We ran r2SCAN+D3(BJ) on a sheet of ZnTe (R-3m) (1 layer) and found that its computed energy gap is 1.4 eV. Experiment gives bulk ZnTe (sphalerite, F-43m) a band gap of 2.25 eV (at Γ).
We ran r2SCAN+rVV10 on Li on the Mg site (next to 12 Mg) in tetragonal Mg$_3$Sc$_2$Ru (P4/mmm) (1 in 27) and found that its density of states N(E) averaged over approximately E$_F$ ± 0.4 eV is 0.425 states/eV per atom.
We ran r2SCAN on a neutral Sc-on-Fe antisite in ScMnFe4 (F-43m) (24-atom cell) and found that its avg. 1NN radial relaxation around the defect (+ outward, − inward) is 0.093 angstrom and its largest atomic shift in the host crystal is 0.115 angstrom.
We ran LDA on a neutral vacancy on the Ni sublattice in tetragonal ZrNi$_4$P$_2$ (P4$_2$/mnm) (28-atom cell) and found that its density of states N(E) averaged over approximately E$_F$ ± 0.4 eV is 0.723 states/eV per atom.
We ran PBEsol on a neutral Sb interstitial in Al3AsSb2 (P63mc) (48-atom cell) (remark: doubtful) and found that its total magnetic moment per cell is 0.100 μ_B and its highest spin moment of any atom is 0.010 μ_B.
We ran r2SCAN on rhombohedral Ta$_3$WO$_6$ (R3) and found that its lattice parameter a is 4.814 angstrom and its c-axis length is 16.82 angstrom.
We ran PET-MAD-S 1.6 (machine-learned potential) on UOs2 (P63/mmc) and found that its E$_f$ is -0.2 eV atom⁻¹.
We ran HSE12 on the (10-11) face of rhombohedral Sr$_2$Ca$_2$Zn$_3$ (R-3m) (8.9 Å film) and found that its computed energy gap is 0.0 eV.
We ran N12 on P on the Te site (site 2 of 5) in monoclinic Pb$_5$Cd$_2$Se$_2$Te$_5$ (Cm) (1 in 15) and found that its computed max. energy gap near E$_F$ is 0.290 eV and its computed HOMO-LUMO gap is 0.000 eV.
We ran r2SCAN on tetragonal ordered Ir$_3$Sn$_{0.5}$Ge$_{0.5}$ (I-42m) (remark: doubtful: the cell and its end members may not have kept one structure) and found that its alloy formation enthalpy from the I4/mcm parent compounds Ir$_3$Ge and Ir$_3$Sn is 31.02 meV atom⁻¹.
We ran r2SCAN on a neutral vacancy on the P sublattice in rhombohedral LaHfP$_2$ (R-3m) (28-atom cell) and found that its density of states N(E) averaged over approximately E$_F$ ± 0.4 eV is 0.368 states/eV per atom.
When the (11-20) face of trigonal K$_6$O$_2$Se (P-31m) (10.3 Å film) is calculated with PBEsol, the ionization potential (IP) is 2.0 eV.
We ran HISS on Co substituting for Ru in RuI3 (P63/mcm) (1 in 6) and found that its total magnetic moment per cell is 1 μ_B and its highest spin moment of any atom is 0.887 μ_B.
When Sn substituting for Ti (3-fold site) in Ti8C5 (R-3m) (1 in 16) is calculated with r2SCAN, the lattice parameter a is 6.141 angstrom, the c-axis length is 14.90 angstrom, the average distance from the dopant site to its 3 nearest neighbors is 2.414 angstrom and the relative variation of the volume per atom is 0.975 %.
We ran r2SCAN on IrP2 (P21/c) and found that its computed max. energy gap near E$_F$ is 0.747 eV and its computed HOMO-LUMO gap is 0.747 eV. In experiments on IrP2 (P21/c), the optical gap is 1.1 eV (300 K, direct).
When a neutral Al vacancy (4-fold site) in Ba2In5Al3 (P-4m2) (30-atom cell, from the pure elements) is calculated with r2SCAN+SOC (remark: doubtful: it includes the strain energy of another functional's geometry), the E$_f$ is 0.7 eV.